an O vacancy with added 2 H near the interface of amorphous Al2O3 on amorphous In3GaZn2O8, 0.4 Å into the amorphous In3GaZn2O8 from interface 1; HSE06 (remark: one site in one model; a lower structure may be missing; the passivant doesn't stay bonded at the defect; not checked against measurements); binding energy (positive if bound) relative to 2 separate atoms of interstitial H 5.3 Å into the amorphous In3GaZn2O8 (Fermi level at the VBM of amorphous In3GaZn2O8): -1.73 eV; binding energy (positive if bound) relative to 2 separate atoms of interstitial H 5.3 Å into the amorphous In3GaZn2O8 (Fermi level at mid-gap of amorphous In3GaZn2O8): -1.73 eV; binding energy (positive if bound) relative to 2 separate atoms of interstitial H 5.3 Å into the amorphous In3GaZn2O8 (Fermi level at the CBM of amorphous In3GaZn2O8): -1.73 eV